DFT results

ZnAg₂La₃(110) slab (space group P4/mmm), 7.9-Å-thick slab / WC (remark: doubtful: it includes the strain energy of another functional's geometry) / surface energy per unit area 1.06 J/m2
TaMn2Fe2Cd (space group C2) / vdW-DF-cx / mean density of states in a window of roughly ±0.4 eV centred on EF 0.984 states/eV per atom / electron spin polarization in an energy window around EF 21.47 % / maximum spin magnetic moment on a single atom 1.400 Bohr magnetons
Ga₈TeSe₄S₃ (space group P3m1), Sn-for-Ga substitution (site 1 of 8), sublattice concentration 1/24 / PET-OMat-S+D3(BJ) (machine-learned potential) / ΔE_sub 1.11 eV
SrLi₂Se₂(112̄0) slab (space group P3̄m1), 6.4-Å-thick slab / SG4 / computed band gap 2.46 eV
InAl6Sb7 (space group R3m), neutral Al vacancy (site 6 of 6), 42-atom cell / r2SCAN+D3(BJ)-ATM (remark: doubtful: the moment doesn't fit the electron count, so bands are partly filled on this k-mesh) / M_tot per cell 1.608 Bohr magnetons / maximum spin magnetic moment on a single atom 0.189 Bohr magnetons
tin arsenide (SnAs), (101̄0) slab, ca. 10 Å thick, outermost arsenic exchanged for antimony / r2SCAN / work function 4.56 eV
PdLa₂Si₃ (space group Fmmm), neutral vacancy on the La sublattice (next to 4 Pd and 8 Si), simulation box of 24 atoms / r2SCAN / average displacement of first-nearest-neighbor atoms away from the defect site 0.019 Å / displacement d_max of the most displaced host atom 0.045 Å
Sn₂Ge₃C (space group Cm), Si-for-Ge substitution (next to 1 Ge and 3 Sn), sublattice concentration 1/18 / r2SCAN / a 13.08 Å / lattice parameter b 3.948 Å / c lattice constant 5.635 Å / average nearest-neighbor distance at the 4-coordinate dopant site 2.538 Å / per-atom volume change ΔV/V0 -0.315 %